First-principles data

A surface Hf atom (bonded to 6 O, and to Cl of the adsorbate; 1.1 Å below the adsorbate-free surface's top heavy atom) beside intact adsorbed TiCl4 on clean m-HfO₂(001) (coverage 0.95 per nm²) was studied in r2SCAN ΔSCF on r2SCAN+rVV10 geometries (remark: its lab check passed, but had no case like this; the surface is metastable, as it has a lower form; its calibration, in a metal, may not carry over; at best metastable, as a reacted form is lower; less sure for a transition metal in a compound), where its Hf 4f7/2 binding energy (referenced to the vacuum level of the adsorbate-free surface, calibrated to one measured line) equals 22.55 eV.